crystal & case & theory & result \\
\hline
baddeleyite (zirconium dioxide) & magnesium-on-zirconium substitution, charge -2 & DFT (PBEsol) & distance between Mg and its nearest O neighbour 2.03 Å; Mg–O stretching force constant for the nearest O atom 3.0 eV/Å²; distance between Mg and its 2nd closest neighboring O atom 2.09 Å; Mg–O stretching force constant for the 2nd nearest O atom 1.4 eV/Å²; Mg–O distance (3rd nearest O atom) 2.15 Å; Mg–O bond-stretching force constant k (3rd closest O atom) 0.6 eV/Å² \\
periclase (magnesia) & - & r2SCAN meta-GGA & Mg–O distance to the 6 nearest O neighbors 2.10 Å; harmonic magnesium–oxygen stretch constant for the 6 closest oxygen atoms 1.4 eV/Å² \\